Calculated properties

formula & symmetry & theory & theoretical ε(lowest unoccupied) − ε(highest occupied) [eV] \\
\hline
Y8S7 & I4/mmm & rev-vdW-DF2 & 0.000 \\